We ran GGA-PBEsol on W on the Mo site (W_Mo) (next to 2 Mo and 6 Ta) in Mo2Ta (P-3m1) (on 1 of 24 sublattice sites) and found that its density of states within about 0.4 eV of the Fermi level is 0.546 states/eV per atom.

We ran r²SCAN on a neutral Ga vacancy (8-fold site) in Pd5CuGa6 (C2/m) (36-atom cell) (remark: doubtful: the average over energy may be far from the value at the Fermi level itself, and can even change the other way) and found that its density of states within about 0.4 eV of the Fermi level is 0.284 states/eV per atom.